First-principles data

Calculations on CaSi [#63] (no deviation from stoichiometry) with PBEsol + transition-state theory with r2SCAN vibrations (remark: the same calculation in r2SCAN missed its lab check on diffusion in compounds; a lower path may exist) yield an Ea of the net-transport (non-tracer) diffusivity of Ca along a at 300 °C of 2.81 eV, a log₁₀(Da / cm² s⁻¹) for net Ca transport at 100 °C (non-tracer) of -38.8, a log₁₀(Da / cm² s⁻¹) for net Ca transport at 300 °C (non-tracer) of -25.5 and a log₁₀(Da / cm² s⁻¹) for net Ca transport at 400 °C (non-tracer) of -21.8. Calculations on the reaction O-H* + PCl3 → O-PCl2* + HCl on a-HfO2 slab with 6.7 surface OH per nm² (at a gas pressure of 10 Pa, in a 1.19 nm² simulation cell) with transition-state theory on ωB97M-V//r2SCAN+rVV10 (remark: r2SCAN+rVV10 missed its lab check on sticking probabilities; one patch of a glass that a learned potential made; other bonds change too; the adsorbed product is no minimum; with estimated vibrations) yield a log10 of the site-normalized net reaction rate in s⁻¹ at 150 °C, with competing channels neglected of -0.1, a log10 of the site-normalized net reaction rate in s⁻¹ at 250 °C, with competing channels neglected of -0.3, a log10 of the site-normalized net reaction rate in s⁻¹ at 350 °C, with competing channels neglected of -0.5 and a log10 of the site-normalized net reaction rate in s⁻¹ at 450 °C, with competing channels neglected of -0.6.